Simulation summary

[r2SCAN] LiCdNp2O8 in Cmm2, 237Np Mössbauer spectrum: mean IS (vs. NpAl2) = -64 mm/s
[r2SCAN] LiNpO2(PO4) in P-1, 237Np Mössbauer spectrum: mean IS (vs. NpAl2) = -50 mm/s
[r2SCAN] Np3Si2 in P4/mbm, neptunium-237 Mössbauer spectra: mean IS (vs. NpAl2) = 1 mm/s
[r²SCAN+rVV10] NpHgCl5 in P-1, neptunium-237 Mössbauer spectra: mean IS (vs. NpAl2) = -4 mm/s
[r2SCAN] Np3LaCs2O12 in C2/m, neptunium-237 Mössbauer spectra: mean IS (vs. NpAl2) = -68 mm/s
[r2SCAN] Np2CmO6 in C2, neptunium-237 Mössbauer spectra: mean IS (vs. NpAl2) = -17 mm/s
[r2SCAN] Np2Sr2O7 in P21/m, neptunium-237 Mössbauer spectra: mean IS (vs. NpAl2) = -33 mm/s
[r2SCAN] Np2CdRb3O9 in P3m1, neptunium-237 Mössbauer spectra: mean IS (vs. NpAl2) = -68 mm/s
[r2SCAN] Np3NaCs4O12 in I4/mmm, neptunium-237 Mössbauer spectra: mean IS (vs. NpAl2) = -62 mm/s
[r2SCAN] PuNpTlO6 in C2/m, neptunium-237 Mössbauer spectra: mean IS (vs. NpAl2) = -58 mm/s
[r2SCAN] Np2CsO7 in Pm, neptunium-237 Mössbauer spectra: mean IS (vs. NpAl2) = -65 mm/s
[r²SCAN+rVV10] SnNp3Rb3Se8 in P2/m, neptunium-237 Mössbauer spectra: mean IS (vs. NpAl2) = 14 mm/s
[r2SCAN] ZrNpO3 in Pmc21, neptunium-237 Mössbauer spectra: mean IS (vs. NpAl2) = 25 mm/s
[r2SCAN] Rb2GaNp3O12 in C2/m, 237Np Mössbauer spectrum: mean IS (vs. NpAl2) = -68 mm/s
[r²SCAN+rVV10] Np2H2BrCl3 in Pm, 237Np Mössbauer spectrum: mean IS (vs. NpAl2) = 29 mm/s
[r2SCAN] Np2O2Cl4F in C2/m, neptunium-237 Mössbauer spectra: mean IS (vs. NpAl2) = -15 mm/s
[r2SCAN] Np5LiS8 in P1, neptunium-237 Mössbauer spectra: mean IS (vs. NpAl2) = 26 mm/s
[r2SCAN] Np2Ac5O12 in P1, neptunium-237 Mössbauer spectra: mean IS (vs. NpAl2) = -24 mm/s
[r2SCAN] NpCa3O6 in R-3, neptunium-237 Mössbauer spectra: mean IS (vs. NpAl2) = -63 mm/s
[r²SCAN+rVV10] Np3LiCs2S8 in P1, neptunium-237 Mössbauer spectra: mean IS (vs. NpAl2) = -9 mm/s
[r²SCAN+rVV10] Cs2CdNp3S8 in Cm, 237Np Mössbauer spectrum: mean IS (vs. NpAl2) = -4 mm/s
[r2SCAN] K2Np3O8(TeO3)2 in P-1, 237Np Mössbauer spectrum: mean IS (vs. NpAl2) = -51 mm/s
[r2SCAN] K2NiNp3O12 in P-1, 237Np Mössbauer spectrum: mean IS (vs. NpAl2) = -71 mm/s
[r2SCAN] Np3RbCs4O12 in I4/mmm, neptunium-237 Mössbauer spectra: mean IS (vs. NpAl2) = -60 mm/s